Mg$_{2}$La$_{3}$YO$_{8}$ (space group Amm2, No. 38); hybrid DFT (HSE06); theoretical min. direct gap 4.154 eV